With PW91, we obtain for La2LuTaO7 [Cmmm, orthorhombic] a calculated minimum direct band gap of 3.019 eV. Calculations on EuAl4 [I4/mmm, tetragonal] with rev-vdW-DF2+U yield an electronic density of states near the Fermi level (within about 0.2 eV) of 0.267 states/eV per atom and a maximum local spin moment of 6.737 Bohr magnetons. Calculations on InSbPAs [Pmm2, orthorhombic] with LAK (remark: doubtful: it includes the strain energy of another functional's geometry) yield a formation energy of 0.09 eV per atom. Calculations on Ti2Mo2CN [I-4m2, tetragonal] ((100) in-plane biaxial strain of +2.4%, no out-of-plane cell relaxation) with r²SCAN yield an electronic density of states near the Fermi level (within about 0.2 eV) of 0.780 states/eV per atom, an energy difference ΔE with respect to the unstrained lattice of 19.22 meV per atom and an avg. in-plane stress (+ = tension) of 9.655 GPa. With GGA-PBE, we obtain for HgCdSeTe [R3m, rhombohedral] (lattice fixed to that of HgZnSeTe) (remark: without LO-TO splitting) a highest optical phonon frequency at Γ of 180 1/cm. Calculations on Sn3S5Se [P3m1, trigonal] with PBEsol+D3(BJ) yield a hole effective mass (harmonic mean over directions) of 0.545 mₑ. Calculations on SiGe [R3m, rhombohedral] with GGA-PBEsol yield an effective mass of electrons of 0.26 mₑ. Calculations on CdHgS2 [P3m1] (on the lattice of CdHgSe2) with GGA-PBEsol yield an isotropic shear modulus μ (Hill approximation) of 18.16 GPa, a polycrystalline Young's modulus (Hill) of 45.56 GPa, a C11 of 58.25 GPa, a C12 of 21.41 GPa, a C13 of 13.88 GPa and a C33 of 63.13 GPa. With Tersoff (force field), we obtain for Ge9Si [I-4m2, tetragonal] (+1.2% [001]/[100] shear strain) a lowest zone-centre optic mode frequency (negative when imaginary) of 81.45 1/cm. Calculations on FeCo6Pt7 [P4/mmm, tetragonal] (at 10 GPa) with GGA-PBE yield an electronic density of states near the Fermi level (within about 0.4 eV) of 1.105 states/eV per atom, a spin polarization around the Fermi energy of -54.92 % and a maximum local spin moment of 2.904 Bohr magnetons. Calculations on SrGeCO [P3m1, trigonal] with MACE-MPA-0 (machine-learned potential) yield an average volume per atom of 16.8 Å3/atom. With HSE06@PBE, we obtain for InGaSe2 [P3m1] (+1.5% biaxial strain in the (0001) plane, other dimensions held) a calculated electronic band gap of 0.91 eV. Calculations on MnCo2Pt3Ni2 [P4mm, tetragonal] with MACE-MPA-0 (machine-learned potential) yield a compression modulus of 188 GPa. Calculations on WMo3S8 [Pmm2, orthorhombic] with r²SCAN+rVV10 yield an average volume per atom of 18.1 Å3/atom. Calculations on a sheet of Mo2ReS5Se (-0.8% biaxial strain in its plane) with GGA-PBE (remark: doubtful) yield an electronic density of states near the Fermi level (within about 0.2 eV) of 0.563 states/eV per atom. With GLLB-SC, we obtain for beta-quartz germanium dioxide (at 12 GPa) an effective mass of electrons of 0.46 mₑ.